1. wurtzite InN in P63mc, V on In's site, charge +2: r2SCAN meta-GGA off-center displacement of V 0.01 Å